[r2SCAN on r2SCAN+rVV10 geometries] (101) surface of α-cristobalite SiO2 with a single-silanol density of 4.9 nm⁻², surface O atom (bonded to Si, and to Sn of the adsorbate; 0.4 Å below the adsorbate-free surface's top heavy atom) beside the adsorbed product of the step Sn-O-H* + HfCl4 → Sn-O-HfCl3* + HCl (earlier: SnCl4 binds at O-H and loses Cl as HCl, then H2O replaces the grafted group's Cl with OH, releasing HCl (three times)), adsorbed at a surface density of 0.61 × 10¹⁴ per cm² (remark: the product may have lower forms): ground-state Bader charge of O = -1.45 e, q_Bader(O) with the core hole (hole charge included) = -0.83 e
[r2SCAN on r2SCAN+rVV10 geometries] pristine ruthenium (0001) substrate, C atom (in C2H5; bonded to 3 H and C; one of 2 alike) of reacted GaEt3 (split into C2H5Ga (on Ru) and 2 × C2H5 (on Ru)), adsorbed at a surface density of 0.99 × 10¹⁴ per cm² (remark: other products may be lower): ground-state Bader charge of C = 0.00 e, q_Bader(C) with the core hole (hole charge included) = -1.09 e, Bader electron gain ΔN of the adsorbate in response to core ionization (overestimates the transferred charge) = 0.62, spread of the C 1s initial-state shifts across like atoms (highest minus lowest) = 0.20 eV
[LAK on r2SCAN geometries] InGaZnO4 (amorphous, low density, 4.75 g/cm³), Zn atom (bonded to 4 O; 3.13 Å from the defect) at an O vacancy (charge 0; the missing O was bonded to 3 In; nearest metals In at 1.7 Å, In at 1.9 Å, In at 2.0 Å, Zn at 3.1 Å and Zn at 3.4 Å) (remark: such values missed their lab check; a learned potential made the glass): QCC C_Q for Zn-67 = 28.9 MHz